Simulation summary

## Li₂AuSb [#216]
r2SCAN meta-GGA results
bulk modulus K: 61 GPa

## Cu₃VSe₂S₂ [#35]
r2SCAN meta-GGA results
Cu 3d PDOS per atom integrated over occupied states: 9.6
VBM-referenced center of mass of the occupied Cu 3d partial DOS: -2.56 eV
V 3d PDOS per atom integrated over occupied states: 3.9
VBM-referenced center of mass of the occupied V 3d partial DOS: -2.85 eV
Se 4p PDOS per atom integrated over occupied states: 4.6
VBM-referenced center of mass of the occupied Se 4p partial DOS: -3.40 eV

## Y(SH)₂I [#11]
r2SCAN+rVV10 shifted to the HSE06 gap results
threshold energy for direct absorption of 1 per micrometer: 3.84 eV
theoretical absorption onset relative to the band gap: 0.72 eV
threshold energy for direct absorption of 10 per micrometer: 4.15 eV
589 nm absorption coefficient due to k-conserving transitions: 0.00 per μm
ideal PCE at 0.5 μm absorber thickness (direct transitions only): 0.4 %

## Pd₆GeSi₂ [#189]
r2SCAN meta-GGA results
real part of the relative permittivity at 633 nm: 5.8
absorptive part ε2 of the complex permittivity for 633 nm light: 22

## VCrFe₁₄ [#65]
r2SCAN meta-GGA results
magnetisation μ0M: 1.89 T
DOS spin polarization at EF: -8 %

## Ta₂PdPt₉ [#123]
r2SCAN meta-GGA results
ρλ along the worst axis: 29.7 ×10⁻¹⁶ Ω m²

## Fr₂AgAsBr₆ [#225]
r2SCAN+rVV10 results
n-type DOS effective mass: 0.67 m_e
Nc at 300 K: 1.4e+19 cm⁻³
energy distance from the lowest conduction band to the next: 2.26 eV
hole effective mass mh*: 0.38 m_e
mh* (DOS): 1.1 m_e
hole effective density of states (Nv) at 300 K: 2.8e+19 cm⁻³

## Rh6PtCu [C2/m]
r2SCAN meta-GGA results
copper electric field gradient (Vzz): 0.67 ×10²¹ V/m²
EFG asymmetry parameter η at the Cu site: 0.65
absolute value of the nuclear quadrupole coupling constant of copper: 3.55 MHz
Cu NQR frequency ν_NQR (highest line): 1.90 MHz

## ScZr₃Ir₄ [#47]
r2SCAN meta-GGA results
first-neighbor distance r(Zr–Ir): 2.82 Å
first-neighbor distance r(Sc–Ir): 2.84 Å

## Li2RuO4 [P4122]
r2SCAN meta-GGA results
formation energy from the elements: -1.5 eV atom⁻¹

## Ni₃Mn₂Ti(PO₄)₆ [#1]
r2SCAN+U shifted to the HSE06 gap results
refractive index in the long-wavelength limit: 2.15
high-frequency dielectric constant: 4.61
RI at 589 nm: 2.04
long-wavelength Δn: 0.398
birefringence (λ = 589 nm): 0.739
threshold energy for direct absorption of 1 per micrometer: 1.34 eV

## Ba₄PHS₂ [#74]
r2SCAN+rVV10 results
S 3p PDOS per atom integrated over occupied states: 5.5
VBM-referenced center of mass of the occupied S 3p partial DOS: -2.50 eV

## Ca₃Ni₂Al₇ [#166]
r2SCAN meta-GGA results
unscreened free-carrier plasma energy ħω_p: 4.25 eV
lowest principal unscreened plasma frequency: 3.75 eV
lowest plasmon energy ħω_pl: 13.98 eV
plasmonic quality factor −ε1/ε2 at 633 nm: 0.15
solar absorptance of an opaque sample: 37 %
visible transmittance T_vis at a film thickness of 10 nm: 29 %

## YSc₂RhPd₂Sn₃ [#38]
r2SCAN meta-GGA results
Y 4d PDOS per atom integrated over occupied states: 2.1
barycentre of the filled part of the Y 4d band referenced to the Fermi energy: -2.61 eV
Sc 3d PDOS per atom integrated over occupied states: 1.8
barycentre of the filled part of the Sc 3d band referenced to the Fermi energy: -2.10 eV
Rh 4d PDOS per atom integrated over occupied states: 8.4
barycentre of the filled part of the Rh 4d band referenced to the Fermi energy: -2.73 eV

## LaMgAu₂Al₂ [#164]
r2SCAN meta-GGA results
formation energy from the elements: -0.7 eV atom⁻¹

## Hf₄TaZn₃ [#123]
r2SCAN meta-GGA results
volume: 18 Å3/atom

## BaLaAgS₃ [#12]
r2SCAN+rVV10 results
average Ag Bader charge: 0.36 e
average Ba Bader charge: 1.48 e
average La Bader charge: 1.90 e
average S Bader charge: -1.25 e

## Ca₂MgPd₃Al₄ [#115]
r2SCAN meta-GGA results
CIELAB lightness L*: 90
CIELAB a*: -2
b*: 13
CIELAB chroma C*: 13

## KMnCrF₆ [#163]
r2SCAN+U results
me*: 26.00 m_e

## YMo₂B₆ [#71]
r2SCAN meta-GGA results
formation energy from the elements: -0.5 eV atom⁻¹

## BaLaZnNbO6 [P1]
r2SCAN shifted to the HSE06 gap results
refractive index in the long-wavelength limit: 2.13
high-frequency dielectric constant: 4.52
RI at 589 nm: 2.18
long-wavelength Δn: 0.026
birefringence (λ = 589 nm): 0.027
Abbe number (νd): 32

## Li4CaCu3F12 [Im-3]
HSE06 hybrid DFT results
maximum absolute local magnetic moment on Cu (atomic-sphere integration): 0.81 Bohr magnetons

## RbP [#62]
r2SCAN+rVV10 results
CIELAB lightness L*: 51
CIELAB a*: 8
b*: 13
CIELAB chroma C*: 15

## Y(SH)S [P21/m]
r2SCAN shifted to the HSE06 gap results
threshold energy for direct absorption of 1 per micrometer: 3.40 eV
theoretical absorption onset relative to the band gap: 0.36 eV
threshold energy for direct absorption of 10 per micrometer: 4.01 eV
589 nm absorption coefficient due to k-conserving transitions: 0.00 per μm
ideal PCE at 0.5 μm absorber thickness (direct transitions only): 1.8 %

## Ba2ZnSbSe5 [Cmc21]
r2SCAN+rVV10 results
Ba 5p PDOS per atom integrated over occupied states: 6.0
barycentre of the filled part of the Ba 5p band referenced to the Fermi energy: -12.39 eV
Zn 3d PDOS per atom integrated over occupied states: 10
barycentre of the filled part of the Zn 3d band referenced to the Fermi energy: -6.36 eV
Sb 5s PDOS per atom integrated over occupied states: 1.8
barycentre of the filled part of the Sb 5s band referenced to the Fermi energy: -9.04 eV

## RbKNbCl₆ [#163]
r2SCAN+rVV10 results
chlorine electric field gradient (Vzz): 8.77 ×10²¹ V/m²
EFG asymmetry parameter η at the Cl site: 0.50
absolute value of the nuclear quadrupole coupling constant of chlorine: 17.3 MHz
Cl NQR frequency ν_NQR (highest line): 9.02 MHz

## Ta₄C₃ [#12]
r2SCAN meta-GGA results
density of states at the Fermi energy: 0.33 per eV per atom

## DyRhSn [#189]
r2SCAN meta-GGA results
real part of the relative permittivity at 633 nm: 9.8
absorptive part ε2 of the complex permittivity for 633 nm light: 16

## YMnPt6 [P4/mmm]
r2SCAN meta-GGA results
interband ε2 at 3 eV: 20
interband ε2 at 5 eV: 8.2

## Ru₂WGa [#225]
r2SCAN meta-GGA results
first-neighbor distance r(Ru–Ga): 2.64 Å
first-neighbor distance r(Ru–W): 2.64 Å

## Ni₄PtAl [#12]
r2SCAN meta-GGA results
density of states at the Fermi energy: 0.90 per eV per atom

## LiZn₂GaSe₄ [#121]
r2SCAN meta-GGA results
effective hole mass parallel to the ab plane: 0.77 m_e
hole effective mass along c: 0.70 m_e